Compound  Symmetry  System  Theory  Remark  Energy relative to the Cm ordering [meV atom⁻¹]
Sn2S3Se  C2/m, #12  -  DFT-LDA  -  -2.985
Au4Ag3CdIn  P-1, #2  P-1 ordering, 100% unlike pairs  HSE  doubtful: it includes the strain energy of another functional's geometry  -1.635
HfTaNbWSi2  Ama2  -  SCAN+rVV10  doubtful: it includes the strain energy of another functional's geometry  0.357
In2AsP  Cm, #8  -  GGA-PBEsol  -  1.179
Co2NiIr2Al5  P-1, #2  ordered, space group P-1  HSEsol  doubtful: it includes the strain energy of another functional's geometry  79.40
ZrTi3B2  P1, #1  P1 ordering, 46% unlike pairs  HSE  doubtful: it includes the strain energy of another functional's geometry  1.336
In4AlP3SbAs  Cm  P1 order with 67% unlike pairs  PET-MAD-S 1.6 (machine-learned potential)  -  4.696
NbMoWPt2Si6  P1, #1  P1 ordering, 0% unlike pairs  HSE  doubtful: it includes the strain energy of another functional's geometry  -3.461
AuZnInSe3  Cm, #8  P1 ordering, 57% unlike pairs  r2SCAN0  doubtful: it includes the strain energy of another functional's geometry  -18.87
AlIn3Se4  Cm, #8  P1 ordering, 0% unlike pairs  r²SCAN  doubtful: it includes the strain energy of another functional's geometry  7.495
CuCdGaS3  Cc, #9  P1 ordering, 71% unlike pairs  HSE12  doubtful: it includes the strain energy of another functional's geometry  0.627
MgHgSe2  Cm, #8  -  HSE  -  1.140
Li2HgSiSe3Te  Cc, #9  -  r2SCANh  doubtful: it includes the strain energy of another functional's geometry  -2.809
Al2Ga2N2PAs  Pm, #6  -  MACE-MPA-0 (machine-learned potential)  doubtful: it relaxed to a cell whose proportions differ from the given one's by over 8%  -10.25
Ta3WB4  Cm  Imm2 order  MACE-MPA-0 (machine-learned potential)  -  0.498
Sn3Ge3SeS3Te2  P1, #1  P1 ordering, 38% unlike pairs  GGA-PBEsol  doubtful: the cells may differ in a second way, such as a distortion that only some of them made, so their differences needn't come from the stated change  -1.410